Calculated properties

ωB97M-V//ωB97X-D3(BJ) gives gaseous B(OMe)2 (name: dimethoxoboron) (remark: not checked against measurements) a VIE of 7.75 eV, an adiabatic ionization energy (AIE) of 5.88 eV, a vertical electron affinity of 0.20 eV, an EA_adiab of 0.54 eV and a vertical detachment energy of the anion of 0.90 eV.
B2GP-PLYP-D3(BJ)//ωB97X-D3(BJ) gives gaseous MeCHO (name: acetaldehyde) a VIE of 10.28 eV and an adiabatic ionization energy (AIE) of 10.17 eV.
r2SCAN-D4//ωB97X-D3(BJ) gives gaseous Hf(NMe2)3(OEt) (name: tris(dimethylamido)(ethoxo)hafnium) (remark: not checked against measurements) a VIE of 6.98 eV and an adiabatic ionization energy (AIE) of 6.62 eV.
PBE0-D3(BJ)//ωB97X-D3(BJ) predicts that gaseous CuHF (name: fluorohydridocopper) (remark: not checked against measurements) has a VIE of 11.98 eV, an adiabatic ionization energy (rearranged cation) of 7.26 eV, a vertical electron affinity of 2.82 eV, an EA_adiab of 2.86 eV and a vertical detachment energy of the anion of 2.97 eV.
ωB97M-V//ωB97X-D3(BJ) gives gaseous IrCp(NH3) (name: ammine(cyclopentadienyl)iridium) (remark: not checked against measurements) a VIE of 5.74 eV, an adiabatic ionization energy (AIE) of 5.62 eV, an adiabatic electron affinity including structural rearrangement of the anion of 0.15 eV and an anion vertical detachment energy (after anion rearrangement) of 0.66 eV.
ωB97M-V//ωB97X-D3(BJ) predicts that gaseous TaO(OMe)3 (name: trimethoxooxotantalum) (remark: not checked against measurements) has a VIE of 10.40 eV and an adiabatic ionization energy (AIE) of 9.31 eV.
B2GP-PLYP-D3(BJ)//ωB97X-D3(BJ) gives gaseous HfPh(OMe)3 (name: trimethoxo(phenyl)hafnium) (remark: not checked against measurements) a VIE of 8.59 eV and an adiabatic ionization energy (rearranged cation) of 7.81 eV.
CCSD(T)//ωB97X-D3(BJ) predicts that gaseous RuOCl3 (name: trichlorooxoruthenium) (remark: not checked against measurements) has a VIE of 9.90 eV, an adiabatic ionization energy (AIE) of 9.76 eV, a vertical electron affinity of 3.49 eV, an EA_adiab of 3.91 eV and a vertical detachment energy of the anion of 4.04 eV.
CCSD(T)//ωB97X-D3(BJ) predicts that gaseous Y(OH) (name: hydroxoyttrium) (remark: not checked against measurements) has a VIE of 6.27 eV and an adiabatic ionization energy (AIE) of 6.24 eV.
CCSD(T)//ωB97X-D3(BJ) gives gaseous GaFI (name: fluoroiodogallium) (remark: not checked against measurements) a VIE of 8.94 eV, an adiabatic ionization energy (AIE) of 8.07 eV and an EA_adiab of 3.10 eV.
CCSD(T)//ωB97X-D3(BJ) gives gaseous Sb(iPr)Cl2 (name: dichloro(isopropyl)antimony) (remark: not checked against measurements) a VIE of 9.26 eV, an adiabatic ionization energy (AIE) of 8.83 eV, an EA_adiab of 1.55 eV and a vertical detachment energy of the anion of 3.25 eV.
ωB97M-V//ωB97X-D3(BJ) gives gaseous Zr(NEt2)2 (name: bis(diethylamido)zirconium) (remark: not checked against measurements; a ground state's spin is unsure; spin-contaminated; not a one-electron transition, so may not be a spectrum's first strong band) a VIE of 5.45 eV.
CCSD(T)//ωB97X-D3(BJ) gives gaseous TiCl2Br2 (name: dibromodichlorotitanium) a VIE of 10.87 eV.
B2GP-PLYP-D3(BJ)//ωB97X-D3(BJ) gives gaseous ZnCl(O2CH) (name: chloro(formato)zinc) (remark: not checked against measurements) a VIE of 11.43 eV, an adiabatic ionization energy (rearranged cation) of 10.81 eV, an EA_adiab of 0.96 eV and a vertical detachment energy of the anion of 2.24 eV.
B2GP-PLYP-D3(BJ)//ωB97X-D3(BJ) predicts that gaseous RhI(CO)2 (name: dicarbonyliodorhodium) (remark: not checked against measurements) has a VIE of 8.89 eV, an adiabatic ionization energy (AIE) of 9.04 eV and an EA_adiab of 2.55 eV.
B2GP-PLYP-D3(BJ)//ωB97X-D3(BJ) gives gaseous GeH2Me (name: dihydrido(methyl)germanium) (remark: not checked against measurements) a VIE of 8.11 eV, an adiabatic ionization energy (AIE) of 7.24 eV, a vertical electron affinity of 0.68 eV, an EA_adiab of 1.32 eV and a vertical detachment energy of the anion of 1.86 eV.
CCSD(T)//ωB97X-D3(BJ) predicts that gaseous AsH(iPr) (name: hydrido(isopropyl)arsenic) (remark: not checked against measurements) has a VIE of 8.36 eV, an adiabatic ionization energy (rearranged cation) of 7.84 eV, a vertical electron affinity of 0.99 eV, an EA_adiab of 1.09 eV and a vertical detachment energy of the anion of 1.07 eV.
PBE0-D3(BJ)//ωB97X-D3(BJ) predicts that gaseous CoMe(CO) (name: carbonyl(methyl)cobalt) (remark: not checked against measurements) has a VIE of 8.38 eV, an adiabatic ionization energy (AIE) of 7.82 eV and a vertical electron affinity of 0.81 eV.
r2SCAN-D4//ωB97X-D3(BJ) predicts that gaseous ReO2(NMe2) (name: (dimethylamido)dioxorhenium) (remark: not checked against measurements) has a VIE of 8.16 eV, an adiabatic ionization energy (AIE) of 8.10 eV, a vertical electron affinity of 0.52 eV, an EA_adiab of 1.21 eV and a vertical detachment energy of the anion of 2.24 eV.
ωB97M-V//ωB97X-D3(BJ) gives gaseous In(PH3) (name: (phosphine)indium) (remark: not checked against measurements) a VIE of 5.27 eV, an adiabatic ionization energy (AIE) of 5.16 eV, a vertical electron affinity of 0.20 eV, an EA_adiab of 0.29 eV and a vertical detachment energy of the anion of 0.29 eV.
ωB97M-V//ωB97X-D3(BJ) gives gaseous GeCl3(OSiH3) (name: trichloro(siloxy)germane) (remark: not checked against measurements) a VIE of 11.52 eV, a vertical electron affinity of 0.25 eV, an EA_adiab of 1.80 eV and a vertical detachment energy of the anion of 3.61 eV.
B2GP-PLYP-D3(BJ)//ωB97X-D3(BJ) predicts that gaseous SiBr4 (name: silicon tetrabromide) has a VIE of 10.60 eV and an adiabatic ionization energy (AIE) of 10.27 eV.
PBE0-D3(BJ)//ωB97X-D3(BJ) predicts that gaseous WF(NH2) (name: amidofluorotungsten) (remark: not checked against measurements; a ground state's spin is unsure) has a VIE of 7.39 eV, an adiabatic ionization energy (AIE) of 7.24 eV, a vertical electron affinity of 0.33 eV and an EA_adiab of 0.88 eV.
ωB97M-V//ωB97X-D3(BJ) gives gaseous Fe(CO)4(CNMe) (name: tetracarbonyl(methyl isocyanide)iron) (remark: not checked against measurements; the double hybrid and the other functionals disagree) a VIE of 7.37 eV and an adiabatic electron affinity (optimised anion fragmented but still loosely held together) of 0.77 eV.
PBE0-D3(BJ)//ωB97X-D3(BJ) gives gaseous SiMeEt (name: ethyl(methyl)silicon) (remark: not checked against measurements) a VIE of 7.91 eV, an adiabatic ionization energy (AIE) of 7.45 eV, a vertical electron affinity of 0.47 eV and a vertical detachment energy of the anion of 0.66 eV.
B2GP-PLYP-D3(BJ)//ωB97X-D3(BJ) predicts that gaseous GeHCl (name: chlorogermylene) has a VIE of 9.58 eV.
B2GP-PLYP-D3(BJ)//ωB97X-D3(BJ) gives gaseous GaBr2I (name: dibromoiodogallium) a VIE of 10.03 eV.
B2GP-PLYP-D3(BJ)//ωB97X-D3(BJ) gives gaseous SnMe2Br (name: bromodimethyltin) (remark: not checked against measurements) a VIE of 7.77 eV, an adiabatic ionization energy (AIE) of 6.88 eV, a vertical electron affinity of 1.65 eV, an EA_adiab of 2.37 eV and a vertical detachment energy of the anion of 2.79 eV.
ωB97M-V//ωB97X-D3(BJ) gives gaseous ReO3H (name: hydridotrioxorhenium) (remark: not checked against measurements) a VIE of 12.53 eV, an adiabatic ionization energy (rearranged cation) of 9.76 eV, a vertical electron affinity of 1.52 eV and an EA_adiab of 1.82 eV.
ωB97M-V//ωB97X-D3(BJ) gives gaseous ZnFCl (name: chlorofluorozinc) a VIE of 12.16 eV.
ωB97M-V//ωB97X-D3(BJ) predicts that gaseous Ga(NH3) (name: amminegallium) (remark: not checked against measurements) has a VIE of 4.91 eV, an adiabatic ionization energy (AIE) of 4.92 eV, an adiabatic electron affinity (optimised anion fragmented but still loosely held together) of 0.04 eV and a VDE (anion optimizes to a loose complex of fragments) of 0.35 eV.
B2GP-PLYP-D3(BJ)//ωB97X-D3(BJ) predicts that gaseous B(SH) (name: (sulfanyl)boron) (remark: not checked against measurements) has a VIE of 9.11 eV, an adiabatic ionization energy (AIE) of 8.96 eV, a vertical electron affinity of 0.15 eV, an EA_adiab of 0.46 eV and a vertical detachment energy of the anion of 0.58 eV.